Calculated properties

LAK on r2SCAN geometries gives R3m-structured InGaZnO4 with 7.7×10²⁰ W atoms per cubic centimeter in place of 6.25% of its Ga atoms (Ga and Zn in separate layers, periodic neutral dopants, undoped r2SCAN lattice, site symmetry 3m, no SOC) (remark: the same calculation in HSE06 missed its lab check; another form is close in energy, and other methods may prefer it) an optical effective mass along c (undoped host with as many electrons in rigid bands) of 0.400 m_e and an optical effective mass perpendicular to c (undoped host with as many electrons in rigid bands) of 0.391 m_e.

r2SCAN on r2SCAN+rVV10 geometries gives Cl-doped γ-InSe (space group R3m), 3.12% Cl on the Se sublattice, 5.3×10²⁰ cm⁻³ (bulk layered crystal, charge-neutral dopants in a periodic supercell, site adjacent to 3 In (upper half of its layer in z), lattice of the undoped host from r2SCAN+rVV10, spin-orbit omitted) (remark: the same calculation in HSE06 missed its lab check) an optical effective mass along c (undoped host with as many electrons in rigid bands) of 0.324 m_e and an optical effective mass perpendicular to c (undoped host with as many electrons in rigid bands) of 0.357 m_e.

TASK on r2SCAN+rVV10 geometries predicts that Si-doped γ-InSe (space group R3m), 2% Si on the In sublattice, 3.4×10²⁰ cm⁻³ (bulk layered host, neutral dopants in periodic supercell geometry at the site neighboring 3 Se and 1 In (bottom half of the layer in z), lattice held at undoped r2SCAN+rVV10 values, site sym. 3m, w/o SOC) (remark: the same calculation in HSE06 missed its lab check; another form is close in energy, and other methods may prefer it) has an optical effective mass along c (undoped host with as many electrons in rigid bands) of 0.358 m_e and an optical effective mass perpendicular to c (undoped host with as many electrons in rigid bands) of 0.364 m_e.

TASK on r2SCAN geometries predicts that substitutionally I-doped w-CdSe (P6₃mc), I_Se at 1.39% site fraction of the Se sublattice, 2.4×10²⁰ cm⁻³ (neutral dopant repeated periodically, cell clamped at the dopant-free r2SCAN+rVV10 lattice, SO coupling ignored) (remark: the same calculation in HSE06 missed its lab check) has an optical effective mass along c (undoped host with as many electrons in rigid bands) of 0.252 m_e and an optical effective mass perpendicular to c (undoped host with as many electrons in rigid bands) of 0.288 m_e.

TASK on r2SCAN geometries gives ZnO (P63mc) with Hf on 6.25% of the Zn sites (2.6×10²¹ cm⁻³) (periodic array of neutral dopants, at the undoped r2SCAN lattice, site symmetry 3m, no spin-orbit coupling) (remark: the same calculation in HSE06 missed its lab check; another form is close in energy, and other methods may prefer it) an optical effective mass along c (undoped host with as many electrons in rigid bands) of 0.639 m_e and an optical effective mass perpendicular to c (undoped host with as many electrons in rigid bands) of 0.683 m_e.

LAK on r2SCAN geometries predicts that InGaZnO4 (R3m) with Hf on 4% of the In sites (4.9×10²⁰ cm⁻³) (crystal with Ga and Zn in separate layers, periodic array of neutral dopants, at the undoped r2SCAN lattice, site symmetry 3m, no spin-orbit coupling) (remark: the same calculation in HSE06 missed its lab check; another form is close in energy, and other methods may prefer it) has an optical effective mass along c (undoped host with as many electrons in rigid bands) of 0.361 m_e and an optical effective mass perpendicular to c (undoped host with as many electrons in rigid bands) of 0.358 m_e.

LAK on r2SCAN geometries gives α-Ga2O3 (R-3c) with Ge on 6.25% of the Ga sites (2.6×10²¹ cm⁻³) (periodic array of neutral dopants, at the undoped r2SCAN lattice, no spin-orbit coupling) (remark: the same calculation in HSE06 missed its lab check) an optical effective mass along c (undoped host with as many electrons in rigid bands) of 0.559 m_e and an optical effective mass perpendicular to c (undoped host with as many electrons in rigid bands) of 0.521 m_e.

TASK on r2SCAN geometries gives B-substituted InGaZnO4 (R3m, 25% of the Zn sublattice, 3.1×10²¹ cm⁻³) (crystalline, Ga and Zn in distinct layers, ordered neutral dopants, lattice constants fixed at pristine r2SCAN values, dopant site symmetry m, SOC neglected) (remark: the same calculation in HSE06 missed its lab check; the host is distorted throughout the cell; another form is close in energy, and other methods may prefer it) an optical effective mass along c (undoped host with as many electrons in rigid bands) of 1.07 m_e and an optical effective mass perpendicular to c (undoped host with as many electrons in rigid bands) of 0.549 m_e.

r²SCAN predicts that anatase TiO2 (I41/amd) with Cl/(Cl+O) = 1.56% (9.1×10²⁰ cm⁻³) (periodic array of neutral dopants, undoped r2SCAN lattice, site symmetry m, no SOC) (remark: the same calculation in HSE06 missed its lab check; another form is close in energy, and other methods may prefer it) has an optical effective mass along c (undoped host with as many electrons in rigid bands) of 6.14 m_e and an optical effective mass perpendicular to c (undoped host with as many electrons in rigid bands) of 0.615 m_e.

LAK on r2SCAN+rVV10 geometries predicts that Br-doped γ-InSe (space group R3m), 2% Br on the Se sublattice, 3.4×10²⁰ cm⁻³ (bulk layered crystal, charge-neutral dopants in a periodic supercell, site adjacent to 3 In (upper half of its layer in z), lattice of the undoped host from r2SCAN+rVV10, local symmetry 3m, spin-orbit omitted) (remark: the same calculation in HSE06 missed its lab check; another form is close in energy, and other methods may prefer it) has an optical effective mass along c (undoped host with as many electrons in rigid bands) of 0.295 m_e and an optical effective mass perpendicular to c (undoped host with as many electrons in rigid bands) of 0.337 m_e.